Calculated properties

1. RbIBr2 (space group Pnma): G₀W₀@r2SCAN (with r2SCAN's spin-orbit coupling added) smallest direct bandgap in single-shot GW (G₀W₀) with spin–orbit effects 3.92 eV, calculated difference between the direct and fundamental band gaps (G0W0+SOC) 0.00 eV
2. ordered SnSe0.5S1.5 (space group Pm, no. 6): G₀W₀@r2SCAN (with r2SCAN's spin-orbit coupling added) smallest direct bandgap in single-shot GW (G₀W₀) with spin–orbit effects 2.09 eV, calculated difference between the direct and fundamental band gaps (G0W0+SOC) 0.11 eV
3. Lu3Au3Sb4 (space group I-43d, no. 220): G₀W₀@r2SCAN (with r2SCAN's spin-orbit coupling added) smallest direct bandgap in single-shot GW (G₀W₀) with spin–orbit effects 1.06 eV, calculated difference between the direct and fundamental band gaps (G0W0+SOC) 0.12 eV
4. rock-salt rubidium bromide: G₀W₀@r2SCAN (with r2SCAN's spin-orbit coupling added) smallest direct bandgap in single-shot GW (G₀W₀) with spin–orbit effects 7.24 eV, calculated difference between the direct and fundamental band gaps (G0W0+SOC) 0.00 eV